First-principles data

formula  symmetry  case  method  surface energy [J/m²]
PdRaAs  P213, cubic  (210) surface plane  r2SCAN  0.6
L12 Ru3Nb  Pm-3m, cubic  (111) surface plane  PBE  2.2
La2SF4  R-3m, rhombohedral  (10-11) surface plane  r2SCAN  0.7
CaBaSi  Pnma, orthorhombic  (100) surface plane  r2SCAN+rVV10  0.7